Calculated properties

Al1 Ga2 N2 P1(100) in Imm2, thickness t = 5.1 Å / r2SCAN+SOC / conduction band minimum below the vacuum level: 3.9 eV